Simulation summary

Sn on Hf's site in HfC [Fm-3m] was studied in optB86b-vdW on r2SCAN geometries (remark: not checked against measurements), where its Sn impurity formation energy, referenced to bulk Sn and bulk Hf equals 6.11 eV.

Within PBEsol on r2SCAN geometries, Be on Si's site in IrSi [Pnma] (remark: not checked against measurements) is found to have a Be impurity formation energy, referenced to bulk Be and bulk Si of 1.22 eV.

Ar trapped at a vacancy of Ti in TiSi2 [Cmcm] (Ar next to 10 Si and 2 Ti, including the vacancy's formation, Ar taken from Ar gas, removed Ti referred to the pure element) was studied in PBEsol on rescaled r2SCAN geometries (remark: not checked against measurements), where its energy of solution ΔE_sol (ZPE not included) equals 8.90 eV and its solution energy with zero-point vibrational energy (ZPVE) evaluated at the r2SCAN level equals 8.96 eV.

Within RPBE on rescaled r2SCAN geometries, C trapped at a vacancy of Al in Ru2Al3 [I4/mmm] (the lowest of the inequivalent Al sites, C next to 4 Ru and 1 Al, including the vacancy's formation, C taken from CH4 with release of H2, removed Al referred to the pure element) (remark: not checked against measurements) is found to have an energy of solution ΔE_sol (ZPE not included) of 3.91 eV and a solution energy with zero-point vibrational energy (ZPVE) evaluated at the r2SCAN level of 3.36 eV.

Within RPBE on r2SCAN geometries, silicon-site potassium in cobalt disilicide [Fm-3m, cubic] (chemical-potential range limited by precipitation of the pure elements or by vacancies forming spontaneously, without other compounds as competing phases) (remark: not checked against measurements) is found to have a heat of solution of bulk potassium at the Co-rich limit of 5.36 eV and a heat of solution of bulk potassium at the Si-rich limit of 5.98 eV.

One H2 molecule in amorphous GeO2 (at one cell's lowest site, centred 2.91 Å from the nearest atom of the undisturbed glass, closest contact H to O 2.69 Å) was studied in r2SCAN+rVV10 (remark: not checked against measurements; a learned potential made the glass), where its dissolution energy (referenced to the free gas, negative if favorable) equals -0.13 eV and its vibrational zero-point contribution to the solution energy E_sol equals 0.07 eV.

Silicon-site palladium in tungsten disilicide [I4/mmm, tetragonal] (chemical-potential range limited by precipitation of the pure elements or by vacancies forming spontaneously, without other compounds as competing phases) was studied in optB86b-vdW on r2SCAN geometries (remark: not checked against measurements; may not be converged with the cell's size), where its heat of solution of bulk palladium at the W-rich limit equals 1.19 eV and its heat of solution of bulk palladium at the Si-rich limit equals 1.65 eV.

Fluorine at an interstitial site in vanadium carbide [Fm-3m, cubic] (ground-state site, kick-out geometry with F on the C site, F neighbors: 6 V and 4 C, matrix C shifted off-lattice, F source: HF, by-product: H2) was studied in r2SCAN+rVV10 on rescaled r2SCAN geometries (remark: not checked against measurements; run without spin, though r2SCAN would give the crystal moments), where its energy of solution ΔE_sol (ZPE not included) equals 2.73 eV and its solution energy with zero-point vibrational energy (ZPVE) evaluated at the r2SCAN level equals 2.67 eV.

Boron-site cadmium in titanium diboride [P6/mmm, hexagonal] was studied in optB86b-vdW on r2SCAN geometries (remark: not checked against measurements; may not be converged with the cell's size), where its Cd impurity formation energy, referenced to bulk Cd and bulk B equals 8.15 eV.

Oxygen-site antimony in iridium oxide [P42/mnm, tetragonal] was studied in RPBE on r2SCAN geometries (remark: not checked against measurements), where its E_sol(Sb) vs. bulk Sb and O2 equals 6.58 eV.

Within RPBE on r2SCAN geometries, interstitial Ag in amorphous Ni50Zr50 (starting positions at the largest voids, after relaxation, mean over sites) (remark: not checked against measurements; a learned potential made the glass) is found to have a heat of solution relative to bulk Ag of 0.49 eV and a solution energy at the easiest hop's saddle against bulk Ag of 1.70 eV.

Within RPBE on r2SCAN geometries, Au on N's site in V2N [P-31m] (the lowest of the inequivalent sites, rich limits set by the pure elements or spontaneous vacancies, ignoring other compounds) (remark: not checked against measurements) is found to have a heat of solution of bulk gold at the V-rich limit of 4.71 eV and a heat of solution of bulk gold at the N-rich limit of 7.26 eV.

Cadmium at an interstitial site in niobium disilicide [P6222, hexagonal] was studied in RPBE on r2SCAN geometries (remark: not checked against measurements; it pushes an atom of Si off its site), where its heat of solution of Cd from bulk cadmium equals 5.32 eV.

Silicon-site platinum in rhodium silicide [Pnma, orthorhombic] was studied in optB86b-vdW on r2SCAN geometries (remark: not checked against measurements), where its Pt impurity formation energy, referenced to bulk Pt and bulk Si equals 2.90 eV.

Within RPBE on r2SCAN geometries, Re on Mo's site in MoC [P-6m2] (remark: not checked against measurements) is found to have a Re impurity formation energy, referenced to bulk Re and bulk Mo of 0.04 eV.

Within RPBE on r2SCAN geometries, an extra Mo atom in amorphous Ta50Si20N30 (relaxed from the largest voids, mean over sites) (remark: not checked against measurements; a learned potential made the glass; the glass settled further at some sites; an estimate, as the glass settled further at some sites) is found to have a heat of solution relative to bulk Mo of 0.30 eV.

Within optB86b-vdW on r2SCAN geometries, interstitial In in NiSi2 [Fm-3m] (remark: not checked against measurements; it pushes an atom of Si off its site) is found to have a heat of solution of In from bulk indium of 4.63 eV.

Sulfur at an interstitial site in AlN2Ti [I41/amd, tetragonal] (lowest-energy site, S referenced to H2S with H2 as by-product) was studied in PBEsol on rescaled r2SCAN geometries (remark: not checked against measurements; the small cell strains the interstitial, raising its energy), where its energy of solution ΔE_sol (ZPE not included) equals 6.12 eV and its solution energy with zero-point vibrational energy (ZPVE) evaluated at the r2SCAN level equals 6.06 eV.

interstitial Sn in amorphous Ru72B28 (starting positions at the largest voids, after relaxation, mean over sites) was studied in RPBE on r2SCAN geometries (remark: not checked against measurements; a learned potential made the glass), where its heat of solution relative to bulk Sn equals 0.88 eV.

Titanium-site beryllium in RuTi [Pm-3m, cubic] (chemical-potential range limited by precipitation of the pure elements or by vacancies forming spontaneously, without other compounds as competing phases) was studied in PBEsol on r2SCAN geometries (remark: not checked against measurements; may not be converged with the cell's size), where its heat of solution of bulk beryllium at the Ru-rich limit equals -0.62 eV and its heat of solution of bulk beryllium at the Ti-rich limit equals 0.89 eV.

an extra Ni atom in amorphous sp²-bonded BN (charge +2, Fermi level at mid-gap, mean over cells' lowest sites) was studied in r2SCAN+rVV10 on r2SCAN geometries (remark: not checked against measurements; the glass is a bond-switching model; the glass settled further in some cells), where its heat of solution relative to bulk Ni equals 2.48 eV and its dissolution energy with respect to a free Ni atom equals -2.37 eV.

The V_Nb–P complex in niobium trialuminide [I4/mmm, tetragonal] (P coordinated by 8 Al, vacancy formation energy included, P from PH3 releasing H2, removed Nb referenced to elemental Nb) was studied in PBEsol on rescaled r2SCAN geometries (remark: not checked against measurements), where its energy of solution ΔE_sol (ZPE not included) equals 2.56 eV and its solution energy with zero-point vibrational energy (ZPVE) evaluated at the r2SCAN level equals 2.38 eV.

Within r2SCAN meta-GGA, rhenium at an interstitial site in hafnium diboride [P6/mmm, hexagonal] (remark: not checked against measurements; may not be converged with the cell's size; it pushes an atom of B off its site) is found to have a heat of solution of Re from bulk rhenium of 12.01 eV.

Within r2SCAN on r2SCAN+rVV10 geometries, one H2 molecule in amorphous-phase La2Si2O7 (most stable site in a single supercell, center 2.39 Å from the nearest unperturbed host atom, shortest guest–host distance d(H–O) = 2.21 Å) (remark: not checked against measurements; a learned potential made the glass) is found to have a dissolution energy (referenced to the free gas, negative if favorable) of 0.20 eV.